Simulation summary

Calculations on a neutral Ge vacancy (site 1 of 3) in SnGe3Se2Te2 (space group Pm) (32-atom cell) with PBE yield a mean outward shift of the defect site's first shell of neighbours of 0.219 Å and a largest shift of a host atom of 0.234 Å. Calculations on a V_Al^0 center in Hf2W2AlC3 (space group P-3m1, No. 164) (48 atoms per supercell) with PBE yield a mean outward shift of the defect site's first shell of neighbours of 0.019 Å and a largest shift of a host atom of 0.135 Å. With PBEsol, we obtain for a Ni_Fe^0 center in NiFe (space group R-3m, No. 166) (32 atoms per supercell) a mean outward shift of the defect site's first shell of neighbours of -0.005 Å and a largest shift of a host atom of 0.010 Å. With PBEsol, we obtain for a Ge_Si^0 center (site 2 of 3) in GeSi7 (space group R3, No. 146) (32 atoms per supercell) a mean outward shift of the defect site's first shell of neighbours of 0.051 Å and a largest shift of a host atom of 0.072 Å. With PBE, we obtain for a neutral Ta vacancy (site 2 of 2) in LaYTa2O8 (space group P2) (24-atom cell) a mean outward shift of the defect site's first shell of neighbours of 0.408 Å and a largest shift of a host atom of 0.854 Å. With PBEsol, we obtain for a V_Mo^0 center in bcc molybdenum (32 atoms per supercell) a mean outward shift of the defect site's first shell of neighbours of -0.014 Å and a largest shift of a host atom of 0.031 Å. Calculations on a V_Te^0 center (site 1 of 4) in SnGe4STe4 (space group Cm, No. 8) (30 atoms per supercell) with PBE yield a mean outward shift of the defect site's first shell of neighbours of 0.133 Å and a largest shift of a host atom of 1.643 Å. Calculations on a Ga_In^0 center (site 2 of 4) in In4GaAlP6 (space group P1, No. 1) (36 atoms per supercell) with PBEsol yield a mean outward shift of the defect site's first shell of neighbours of -0.140 Å and a largest shift of a host atom of 0.155 Å.